NiCu4 (I4/mmm), (101) surface, 5.0 Å film / DFT-PBEsol / work function Φ 4.76 eV